Computed values

TaVSi2As2 (space group P4mm), ε_biax = +2.4% in the (110) plane by r2SCAN-L -> calculated E_gap 0.00 eV